Calculated properties

When the reaction [C2H6N]* + Ru(tmm)(CO)3 → [C2H6N]Ru(tmm)(CO)2* + CO (Ru(tmm)(CO)3 = tricarbonyl(trimethylenemethane)ruthenium) at a full inhibitor layer of (dimethylamino)trimethylsilane (bound by SiMe3(NMe2) → SiC3H9* + C2H6N*; 0.8 per nm²) on bare a-HfO$_{2}$ (cell footprint 1.19 nm²) is calculated with r²SCAN+rVV10 (remark: not checked against measurements; one patch of a glass that a learned potential made), the reaction energy (from the separated reactants to the adsorbed products) is 0.35 eV and the reaction energy (from the separated reactants to the separated products) is 0.81 eV.